DFT results

compound & system & theory & remark & result \\
\hline
cubic Dy2O3 & Cr on the Dy site, on the 8a site with 6 O neighbours at a mean 2.28 Å & r²SCAN & - & Bader charge of the Cr atom (defect charge +3) 2.26 e; Bader charge of the Cr atom (defect charge +2) 2.19 e; Bader charge of the Cr atom (defect charge +1) 2.07 e; Bader charge of the Cr atom (defect charge 0) 1.85 e; Bader charge of the Cr atom (defect charge -1) 1.45 e \\
fivefold site of CrF3(01-12) & top Cr atom (originally bonded to 5 F) carrying 2 NMe2 (the surface has 2 F fewer), 1.27 nm² cell & r2SCAN+rVV10 & a state may be metastable; another spin state is close in energy & Bader charge of the Cr atom 1.87 e; total Bader charge of the ligands -0.69 e; outward displacement of the Cr atom 2.28 Å; length of the Cr atom's shortest bond to the surface 1.92 Å; number of the Cr atom's remaining bonds to the surface 2 \\